Computed values

| crystal | case | theory | remark | result |
|---|---|---|---|---|
| short-circuited CoSi₂(001)/Hf₀.₅Zr₀.₅O₂(001)/CoSi₂(001) capacitor with a ferroelectric Pca2_1 film and Si-terminated electrodes | 8 cation planes thick, ordered alloy, fluorite-type CoSi2 strained to fit the film, abrupt single-domain model, polarization counted from cubic fluorite, with 1 O removed for each outermost cation at its top interface, at the bottom electrode | TASK on r²SCAN+rVV10 geometries | the same calculation in r2SCAN+rVV10 missed its lab check; the electrode is strained by up to 5.1%; electrons in the film probably pin an interface's barrier; includes any change in the interface's bonding | change in the electron barrier on polarization switching (pointing away from the electrode minus toward it) -0.37 eV |
| MFM capacitor at V = 0 (film: Pca21 Hf₀.₅Zr₀.₅O₂ (001), both electrodes: Mo (110)) | 8 cation planes thick, ordered alloy, bcc Mo strained to fit the film, abrupt single-domain model, polarization counted from cubic fluorite, with 1 O removed for each outermost cation at its top interface, at the top electrode | PBEsol on r²SCAN+rVV10 geometries | the same calculation in r2SCAN+rVV10 missed its lab check; includes any change in the interface's bonding | change in the electron barrier on polarization switching (pointing away from the electrode minus toward it) 0.73 eV |
| a shorted capacitor of polar (Pca21) ZrO2 (001) between C-ended TaC(111) electrodes | 8 cation planes thick, rock-salt TaC strained to fit the film, abrupt single-domain model, polarization counted from cubic fluorite | RPBE on r²SCAN+rVV10 geometries | the same calculation in r2SCAN+rVV10 missed its lab check; an electrode reconstructed; includes any change in the interface's bonding | change in the electron barrier on polarization switching (pointing away from the electrode minus toward it) -0.37 eV |
| a shorted capacitor of polar (Pca21) Hf0.5Zr0.5O2 (001) between Ti-ended TiN(111) electrodes | 8 cation planes thick, ordered alloy, at +1% biaxial strain, rock-salt TiN strained to fit the film, abrupt single-domain model, polarization counted from cubic fluorite | r²SCAN+rVV10 | this method missed its lab check; includes any change in the interface's bonding | change in the electron barrier on polarization switching (pointing away from the electrode minus toward it) 0.11 eV; effective screening length 0.010 Å |